DFT results

PET-OMAD-S (machine-learned potential) run on ZrIn₂Ga (space group I4/mmm) finished: lowest zone-centre optic mode frequency (negative when imaginary) = 86.47 cm⁻¹
rVV10 run on CuGeO₃ (space group C2/m) (remark: not the ground state) finished: lowest zone-centre optic mode frequency (negative when imaginary) = 99.44 cm⁻¹
GGA-PBEsol run on TlPtAsO6 (space group P312) finished: lowest zone-centre optic mode frequency (negative when imaginary) = 97.68 cm⁻¹
GGA-PBEsol run on HfRh6Al5 (space group Cmmm) finished: lowest zone-centre optic mode frequency (negative when imaginary) = 116.3 cm⁻¹
SevenNet-l3i5 (machine-learned potential) run on Ti3Zn2Ga (space group P4/mmm) finished: lowest zone-centre optic mode frequency (negative when imaginary) = 90.30 cm⁻¹
GGA-PBEsol run on Pt₇Cu₅ (space group C2/m) finished: lowest zone-centre optic mode frequency (negative when imaginary) = 56.34 cm⁻¹
GGA-PBEsol run on BaCuGa₃ (space group I4mm) finished: lowest zone-centre optic mode frequency (negative when imaginary) = 81.59 cm⁻¹
EAM (force field) run on CoPtNi₂ (space group I-4m2) finished: lowest zone-centre optic mode frequency (negative when imaginary) = 147.5 cm⁻¹
PET-OMat-S (machine-learned potential) run on BaCaFeN2 (space group C2/m) (remark: not the ground state) finished: lowest zone-centre optic mode frequency (negative when imaginary) = 82.25 cm⁻¹
GGA-PBEsol run on SrZnO₂ (space group P3₁21) finished: lowest zone-centre optic mode frequency (negative when imaginary) = 39.09 cm⁻¹
PET-OMAD-S (machine-learned potential) run on Sc2HfGe2 (space group P4/mbm) finished: lowest zone-centre optic mode frequency (negative when imaginary) = 90.87 cm⁻¹
GGA-PBEsol run on Hf₂AlC MAX phase finished: lowest zone-centre optic mode frequency (negative when imaginary) = 53.19 cm⁻¹
PET-OMAD-S (machine-learned potential) run on InGa3PSb3 (space group P1) finished: lowest zone-centre optic mode frequency (negative when imaginary) = 35.50 cm⁻¹
PET-OMat-S (machine-learned potential) run on Ti5MnRh4 (space group P4/mmm) finished: lowest zone-centre optic mode frequency (negative when imaginary) = 45.19 cm⁻¹
PET-MAD-S 1.6 (machine-learned potential) run on Sc₄RuAg₃ (space group P4/mmm) finished: lowest zone-centre optic mode frequency (negative when imaginary) = 61.31 cm⁻¹
GGA-PBEsol run on CsNa₂H₂F (space group Immm) finished: lowest zone-centre optic mode frequency (negative when imaginary) = 76.46 cm⁻¹